{"compound": "AlNaSe2S", "space_group": "Cm, #8", "method": "r2SCAN meta-GGA", "volume [Å³/atom]": 23.8}
{"compound": "Ag3CuTi2", "space_group": "P-6m2, #187", "system": "under biaxial strain of +1.5% in the (11-20) plane, other dimensions fixed", "method": "HSE06 hybrid DFT", "DOS within ~0.2 eV of EF [states/eV per atom]": 0.585, "total energy per atom referenced to zero strain [meV/atom]": 5.832, "⟨σ∥⟩ (tension positive) [GPa]": 3.652}
{"compound": "SnCdK2S4", "space_group": "I-42m, #121", "system": "(110)-plane biaxial strain: +1%", "method": "DFT (PBEsol)", "volume [Å³/atom]": 25.1}
{"compound": "CdRuSrH6", "space_group": "R3m, #160", "method": "OFR2", "ΔHf [eV/atom]": -0.33}
{"compound": "half-Heusler PdYSb", "system": "(001)-plane biaxial strain: -2.4%", "method": "MS1", "volume [Å³/atom]": 22.8}
{"compound": "Sc2MoZn5", "space_group": "I4mm", "method": "r2SCAN+rVV10", "ΔHf [eV/atom]": -0.15}
{"compound": "RuCuAl", "space_group": "I4mm", "method": "r2SCAN+rVV10", "basal-plane resistivity scaling figure of merit (ρ0λ) [10⁻¹⁶ Ω m²]": 6.379, "ρ × λ parallel to the c axis [10⁻¹⁶ Ω m²]": 13.26}
{"compound": "B4AsSb3", "space_group": "R3m", "method": "DFT (PBEsol)", "remark": "without LO-TO splitting", "highest optical phonon frequency at Γ [cm-1]": 660}